Calculated properties

| Crystal | Space group | System | Method | Remark | Surface energy [J/m2] | measured |
|---|---|---|---|---|---|---|
| AuAg5Zn6 | C2/m | (100) surface, 13.5 Å film | SG4 | doubtful: it includes the strain energy of another functional's geometry | 1.1 | - |
| Sc6RuP2 | P-62m | (10-10) surface, 18.5 Å film | MACE-MPA-0 (machine-learned potential) | - | 1.0 | - |
| PdIrSi2(110) slab | Pmc2_1 | 9.0 Å film | MACE-MPA-0 (machine-learned potential) | - | 1.4 | - |
| VAg2KO4(100) slab | I-42m | 8.7 Å film | r2SCAN+D3(BJ)-ATM | - | 0.5 | - |
| carborundum(010) slab | Amm2 | 9.4 Å film | HISS | doubtful: it includes the strain energy of another functional's geometry | 2.9 | SiC (phase not stated): mean surface energy 2.8 J/m² (ceramic) |
| CaSr2O3(10-10) slab | P-3m1 | 9.2 Å film | HSE06 | - | 1.6 | - |
| Zr8CN2 | C2/m | (010) surface, 7.7 Å film | MS-B86bl | doubtful: it includes the strain energy of another functional's geometry | 1.8 | - |
| InAgSr(10-10) slab | P-62m | 6.7 Å film | r²SCAN | - | 0.7 | - |
| HfAuIn | P-6m2 | (11-20) surface, 7.0 Å film | PBEsol | - | 1.4 | - |
| Zn2CuRu(110) slab | Fm-3m | 8.3 Å film | HSE06 | doubtful: it includes the strain energy of another functional's geometry | 1.5 | - |
| CuNi3Co6(110) slab | Amm2 | 7.6 Å film | PBEsol | - | 2.8 | - |
| diyttrium trisulfide(010) slab | Pnma | 3.8 Å film | HSE06 | - | 0.4 | - |
| ZnNb2Hf2(110) slab | I4/mmm | 4.7 Å film | LDA | doubtful: it includes the strain energy of another functional's geometry | 2.1 | - |
| Pt2NiGe4 | R-3m | (11-20) surface, 7.8 Å film | HSE06 | doubtful: it includes the strain energy of another functional's geometry | 1.1 | - |
| Ir2ZnAl | Fm-3m | (110) surface, 8.5 Å film | r²SCAN | - | 2.3 | - |
| MoNb2HfC4(010) slab | C2/m | 6.3 Å film | r²SCAN | - | 3.1 | - |
| InGa4NAs4 | R3m | (11-20) surface, 3.9 Å film | HSE06 | doubtful: it includes the strain energy of another functional's geometry | 0.5 | - |
| LaPd2GaGe | P4/nmm | (100) surface, 8.6 Å film | rMS-RPBEl | doubtful: it includes the strain energy of another functional's geometry | 1.1 | - |
| Ga2Pt4Ca3(010) slab | C2/m | 4.2 Å film | SevenNet-l3i5 (machine-learned potential) | - | 0.9 | - |
| TaZr2Ge2(100) slab | P4/mbm | 10.4 Å film | PBEsol | - | 2.5 | - |
| Zr4CrZn3 | P4/mmm | (110) surface, 4.6 Å film | PBEsol | - | 1.9 | - |
| SnIn2(001) slab | C2/m | 13.0 Å film | BEEF-vdW | doubtful: it includes the strain energy of another functional's geometry | 0.4 | - |
| AgCu3 | Imma | (001) surface, 14.8 Å film | SevenNet-0 (machine-learned potential) | - | 0.9 | - |
| BiCuCa(10-10) slab | P6_3mc | 4.0 Å film | MACE-MPA-0 (machine-learned potential) | - | 0.6 | - |